First-principles data

formula	symmetry	case	theory	change in total magnetization of the cell upon insertion of one C atom [μ_B]
CaLaPd6	P4/mmm	interstitial C	BEEF-vdW	0.00